* As-vacancy defect near the interface of pseudomorphically strained Al0.25Ga0.75As on GaAs(001), interface 1, 0.7 Å into GaAs, 4×Ga coordination: hybrid DFT (HSE06) (remark: one site in one model; a metastable level; this method missed its lab check) Fermi level position above the Al0.25Ga0.75As VBM where the stable charge state changes between +1 and 0 0.89 eV, Ec − E(+1/0), Al0.25Ga0.75As 0.69 eV, Fermi level position above the GaAs VBM where the stable charge state changes between 0 and -1 0.59 eV, Ec − E(0/-1), GaAs 0.66 eV, Fermi level position above the Al0.25Ga0.75As VBM where the stable charge state changes between 0 and -1 0.73 eV, Ec − E(0/-1), Al0.25Ga0.75As 0.84 eV